DFT results

compound & case & functional & remark & result \\
\hline
monoclinic hafnium oxide & Sc-for-Hf substitution next to a Zr-for-Hf substitution, charge 0, spin 1/2, about C1 symmetry, nucleus: Zr with 7 O at 2.02 to 2.28 Å, part of the defect, 3.77 Å from the atom with the most spin & DFT-HSE06 & the isotropic part is numerically unsure by about 3 MHz; the isotropic part lacks core polarization & a_iso(⁹¹Zr) 0.42 MHz \\
α-cristobalite SiO2(101) with 4.9 single silanols per nm² & band of the O-H stretch of OH bonded to Hf (one mode per cell) at the reacting site after the step Hf-O-H* + GaMe3 → Hf-O-GaMe2* + CH4 (earlier: HfCl4 binds at O-H and loses Cl as HCl, then H2O replaces the grafted group's Cl with OH, releasing HCl (three times)), 1.6 nm² cell & DFT-PBEsol & such values missed their lab check in r2SCAN+rVV10; the product may have lower forms & harm. freq. 3750 1/cm \\